DFT results

compound, space group, system, method, remark, ΔE_sub [eV]
HgF2, Fm-3m, "Zn substituting for Hg, 1 in 16", HSE06 hybrid DFT, doubtful: it includes the strain energy of another functional's geometry, -2.7